First-principles data

formula; space group; system; method; result
Rb2DyCuCl6; Fm-3m; -; DFT (PBEsol); volume 26.3 Å³/atom
SrMg; Pm-3m; fixed SrHg cell; SevenNet-l3i5 (machine-learned potential); bulk modulus 32 GPa